cadmium indate (space group #160) by r2SCAN meta-GGA -> G<sub>H</sub> 46.32 GPa, aggregate Young's modulus Y (VRH) 125.8 GPa, C<sub>11</sub> 223.2 GPa, C<sub>12</sub> 116.1 GPa, C<sub>13</sub> 106.8 GPa
Nb<sub>3</sub>Ru<sub>4</sub>Al intermetallic (space group #166) by r2SCAN meta-GGA -> G<sub>H</sub> 55.92 GPa, aggregate Young's modulus Y (VRH) 156.0 GPa, C<sub>11</sub> 369.3 GPa, C<sub>12</sub> 197.6 GPa, C<sub>13</sub> 182.8 GPa, C<sub>33</sub> 360.9 GPa
TaFe<sub>4</sub>Au intermetallic (space group #216) by MACE-MPA-0 (machine-learned potential) -> G<sub>H</sub> 91.52 GPa, aggregate Young's modulus Y (VRH) 236.9 GPa, C<sub>11</sub> 303.2 GPa, C<sub>12</sub> 136.2 GPa, C<sub>44</sub> 97.32 GPa, Voigt-Reuss-Hill Poisson ratio ν<sub>VRH</sub> 0.294
ZrTi4S10 (space group P-3m1) by rVV10 -> G<sub>H</sub> 27.01 GPa, aggregate Young's modulus Y (VRH) 66.53 GPa, C<sub>11</sub> 137.0 GPa, C<sub>12</sub> 30.20 GPa, C<sub>13</sub> 12.21 GPa, C<sub>33</sub> 45.75 GPa
La4AsP2Se (space group P2/m) by MACE-MPA-0 (machine-learned potential) -> G<sub>H</sub> 42.51 GPa, aggregate Young's modulus Y (VRH) 106.0 GPa, Voigt-Reuss-Hill Poisson ratio ν<sub>VRH</sub> 0.247, polycrystalline longitudinal sound velocity 4.736 km/s, transverse acoustic velocity v<sub>T</sub> in polycrystalline form 2.746 km/s, θ<sub>D</sub>^el 297.4 K
Co<sub>2</sub>PtPd<sub>8</sub> intermetallic (space group #12) by EAM (force field) -> G<sub>H</sub> 61.16 GPa, aggregate Young's modulus Y (VRH) 166.4 GPa, Voigt-Reuss-Hill Poisson ratio ν<sub>VRH</sub> 0.361, polycrystalline longitudinal sound velocity 4.750 km/s, transverse acoustic velocity v<sub>T</sub> in polycrystalline form 2.217 km/s, θ<sub>D</sub>^el 307.5 K
MgCd<sub>2</sub>SSe<sub>2</sub> (space group #164) by GGA-PBEsol -> G<sub>H</sub> 37.34 GPa, aggregate Young's modulus Y (VRH) 95.67 GPa, C<sub>11</sub> 122.6 GPa, C<sub>12</sub> 46.36 GPa, C<sub>13</sub> 49.87 GPa
Zn<sub>2</sub>GeSiN<sub>4</sub> (space group #82) by PET-OMAD-S (machine-learned potential) -> G<sub>H</sub> 103.9 GPa, aggregate Young's modulus Y (VRH) 263.3 GPa, C<sub>11</sub> 278.1 GPa, C<sub>12</sub> 142.6 GPa, C<sub>13</sub> 148.6 GPa, C<sub>33</sub> 264.1 GPa
PtCo<sub>4</sub>Al<sub>5</sub> intermetallic (space group #83) by PET-OMat-S (machine-learned potential) -> G<sub>H</sub> 59.28 GPa, aggregate Young's modulus Y (VRH) 159.3 GPa, C<sub>11</sub> 267.0 GPa, C<sub>12</sub> 86.80 GPa, C<sub>13</sub> 161.7 GPa, C<sub>33</sub> 179.6 GPa
indium thallium aluminum phosphide (In<sub>2</sub>Tl<sub>2</sub>Al<sub>3</sub>P<sub>7</sub>) (space group #160) by SevenNet-0 (machine-learned potential) -> G<sub>H</sub> 26.88 GPa, aggregate Young's modulus Y (VRH) 70.86 GPa, C<sub>11</sub> 109.1 GPa, C<sub>12</sub> 48.77 GPa, C<sub>13</sub> 42.35 GPa, C<sub>33</sub> 100.4 GPa
cesium potassium sulfide (CsKS) (space group #62) by PET-OMat-S+D3(BJ) (machine-learned potential) -> G<sub>H</sub> 10.00 GPa, aggregate Young's modulus Y (VRH) 25.60 GPa, Voigt-Reuss-Hill Poisson ratio ν<sub>VRH</sub> 0.280, polycrystalline longitudinal sound velocity 3.150 km/s, transverse acoustic velocity v<sub>T</sub> in polycrystalline form 1.742 km/s, θ<sub>D</sub>^el 177.9 K
Ta<sub>4</sub>IrMg<sub>3</sub> intermetallic (space group #47) by SevenNet-0 (machine-learned potential) -> G<sub>H</sub> 28.35 GPa, aggregate Young's modulus Y (VRH) 79.40 GPa, Voigt-Reuss-Hill Poisson ratio ν<sub>VRH</sub> 0.400, polycrystalline longitudinal sound velocity 3.856 km/s, transverse acoustic velocity v<sub>T</sub> in polycrystalline form 1.572 km/s, θ<sub>D</sub>^el 202.6 K
cadmium mercury zinc telluride (Cd<sub>2</sub>HgZn<sub>2</sub>Te<sub>5</sub>) (space group #119), same cell size and shape as Mg<sub>2</sub>HgZn<sub>2</sub>Te<sub>5</sub> by GGA-PBEsol -> G<sub>H</sub> 16.94 GPa, aggregate Young's modulus Y (VRH) 45.38 GPa, C<sub>11</sub> 74.03 GPa, C<sub>12</sub> 26.43 GPa, C<sub>13</sub> 40.03 GPa
indium gold tin antimonide (In<sub>5</sub>Au<sub>2</sub>SnSb) (space group #44) by PET-OMat-S (machine-learned potential) (remark: doubtful: it relaxed to a cell whose proportions differ from the given one's by over 8%) -> G<sub>H</sub> 4.01 GPa, aggregate Young's modulus Y (VRH) 11.65 GPa, Voigt-Reuss-Hill Poisson ratio ν<sub>VRH</sub> 0.454, polycrystalline longitudinal sound velocity 2.421 km/s, transverse acoustic velocity v<sub>T</sub> in polycrystalline form 0.705 km/s, θ<sub>D</sub>^el 79.12 K
CoNiMn<sub>2</sub> intermetallic (space group #187) by r2SCAN meta-GGA (remark: doubtful: the run may have ended in a false, metastable or unconverged electronic or spin state) -> G<sub>H</sub> 127.3 GPa, aggregate Young's modulus Y (VRH) 333.2 GPa, C<sub>44</sub> 124.4 GPa
Ga<sub>6</sub>NP<sub>4</sub>As (space group #156) by SevenNet-l3i5 (machine-learned potential) -> G<sub>H</sub> 33.93 GPa, aggregate Young's modulus Y (VRH) 88.50 GPa, C<sub>11</sub> 123.2 GPa, C<sub>12</sub> 58.19 GPa, C<sub>13</sub> 41.85 GPa, C<sub>33</sub> 147.9 GPa